Calculated properties

Crystal & Case & Theory & Remark & Result \\
\hline
amorphous Al2O3 with 7.2 OH per nm² & MoCl5 adsorbed on a full inhibitor layer of dichlorodimethylsilane (bound by SiMe2Cl2 + H* → SiC2H6Cl* + HCl; 3.6 per nm²), less one molecule per cell,, 1.11 nm² cell, gas at 10 Pa & transition-state theory on r2SCAN+rVV10 & not checked against measurements; one patch of a glass that a learned potential made; the slab has a lower form; with estimated vibrations & log10 of the equilibrium fractional coverage by the intact molecule, ignoring reactions (400 °C) -8.7 \\
clean (0001) facet of Ru & tetrakis(dimethylamido)hafnium adsorbed on a full inhibitor layer of butylphosphonic acid (bound by BuPO3H2 → PC4H10O3* + ½ H2; 5.7 per nm²), less one molecule per cell,, in-plane cell area 1.57 nm², pressure of the gas 10 Pa & transition-state theory on rev-vdW-DF2//r2SCAN+rVV10 & not checked against measurements; the reference layer relaxed to a lower form; with estimated vibrations & log10 of the equilibrium fractional coverage by the intact molecule, ignoring reactions (250 °C) -10.8 \\
amorphous HfO2 with 6.7×10¹⁴ OH/cm² & MoCl5 adsorbed on a full inhibitor layer of bis(dimethylamino)dimethylsilane (bound by SiMe2(NMe2)2 + H* → SiC4H12N* + C2H7N; 1.7 per nm²), in-plane cell area 1.19 nm², pressure of the gas 10 Pa & transition-state theory on r2SCAN+rVV10 & not checked against measurements; one patch of a glass that a learned potential made; with estimated vibrations & log10 of the equilibrium fractional coverage by the intact molecule, ignoring reactions (400 °C) -7.6 \\
bare Cu(111) & tetrakis(dimethylamido)zirconium adsorbed on a full inhibitor layer of butanethiol (bound by BuSH → C4H9S* + ½ H2; 6.1 per nm²), less one molecule per cell,, 1.48 nm² cell, gas at 10 Pa & transition-state theory on optB88-vdW//r2SCAN+rVV10 & not checked against measurements; with estimated vibrations & log10 of the equilibrium fractional coverage by the intact molecule, ignoring reactions (250 °C) -7.1 \\
amorphous SiO2 with 4.1×10¹⁴ OH/cm² & HfCl4 adsorbed on a full inhibitor layer of 2,2,6,6-tetramethyl-3,5-heptanedione (enol) (bound by Hthd + OH* → C11H19O2* + H2O; 1.4 per nm²), in-plane cell area 1.45 nm², pressure of the gas 10 Pa & transition-state theory on rev-vdW-DF2//r2SCAN+rVV10 & not checked against measurements; one patch of a glass that a learned potential made; the reference layer relaxed to a lower form; the slab has a lower form; with estimated vibrations & log10 of the equilibrium fractional coverage by the intact molecule, ignoring reactions (250 °C) -6.3 \\
clean (110) facet of W & tetrakis(dimethylamido)hafnium adsorbed on a full inhibitor layer of butyl(dimethylamino)dimethylsilane (bound by SiMe2(nBu)(NMe2) → SiC8H20N* + ½ H2; 2.0 per nm²), in-plane cell area 1.48 nm², pressure of the gas 10 Pa & transition-state theory on r2SCAN+rVV10 & not checked against measurements; with estimated vibrations & log10 of the equilibrium fractional coverage by the intact molecule, ignoring reactions (250 °C) -7.3 \\
amorphous TiO2 with 4.1×10¹⁴ OH/cm² & MoCl5 adsorbed on a full inhibitor layer of 3-hexyne (bound by hexyne + H* → C6H11*; 2.7 per nm²), in-plane cell area 1.46 nm², pressure of the gas 10 Pa & transition-state theory on optB88-vdW//r2SCAN+rVV10 & not checked against measurements; one patch of a glass that a learned potential made; with estimated vibrations & log10 of the equilibrium fractional coverage by the intact molecule, ignoring reactions (400 °C) -7.6 \\
clean (110) facet of Mo & bis(tert-butylimido)bis(dimethylamido)molybdenum adsorbed on a full inhibitor layer of 3-hexyne (bound by hexyne → C6H9* + ½ H2; 3.3 per nm²), in-plane cell area 1.54 nm², pressure of the gas 10 Pa & transition-state theory on rev-vdW-DF2//r2SCAN+rVV10 & not checked against measurements; its electronic state is in doubt; with estimated vibrations & log10 of the equilibrium fractional coverage by the intact molecule, ignoring reactions (250 °C) -10.4 \\
amorphous Si3N4 with 4.3 NH2 and 4.3 NH per 100 Å² of surface & MoCl5 adsorbed on a full inhibitor layer of octylphosphonic acid (bound by OctPO3H2 + NH2* → PC8H18O3* + NH3; 4.3 per nm²), less one molecule per cell,, in-plane cell area 1.16 nm², pressure of the gas 10 Pa & transition-state theory on r2SCAN+rVV10 & not checked against measurements; one patch of a glass that a learned potential made; the reference layer relaxed to a lower form; the slab has a lower form; with estimated vibrations & log10 of the equilibrium fractional coverage by the intact molecule, ignoring reactions (400 °C) -9.7 \\
amorphous Ta2O5 with 4.7×10¹⁴ OH/cm² & MoO2Cl2 adsorbed on a full inhibitor layer of butylphosphonic acid (bound by BuPO3H2 + OH* → PC4H10O3* + H2O; 4.7 per nm²), less one molecule per cell,, in-plane cell area 1.27 nm², pressure of the gas 10 Pa & transition-state theory on optB88-vdW//r2SCAN+rVV10 & not checked against measurements; one patch of a glass that a learned potential made; the reference layer relaxed to a lower form; the slab has a lower form; with estimated vibrations & log10 of the equilibrium fractional coverage by the intact molecule, ignoring reactions (400 °C) -4.5 \\
clean (100) surface of TiN & tetrakis(dimethylamido)molybdenum adsorbed on a full inhibitor layer of acetic acid (bound by AcOH → C2H3O2* + ½ H2; 5.6 per nm²), less one molecule per cell,, in-plane cell area 1.78 nm², pressure of the gas 10 Pa & transition-state theory on rev-vdW-DF2//r2SCAN+rVV10 & not checked against measurements; its electronic state is in doubt; with estimated vibrations & log10 of the equilibrium fractional coverage by the intact molecule, ignoring reactions (250 °C) -6.8 \\
clean (0001) facet of Co & tricarbonyl(trimethylenemethane)ruthenium adsorbed on a full inhibitor layer of acetic acid (bound by AcOH → C2H3O2* + ½ H2; 6.8 per nm²), in-plane cell area 1.47 nm², pressure of the gas 10 Pa & transition-state theory on optB88-vdW//r2SCAN+rVV10 & not checked against measurements; with estimated vibrations & log10 of the equilibrium fractional coverage by the intact molecule, ignoring reactions (250 °C) -8.9 \\